formula, symmetry, theory, theoretical energy band gap [eV]
lutetium oxychloride, "R-3m, rhombohedral", hybrid DFT (HSE06), 6.11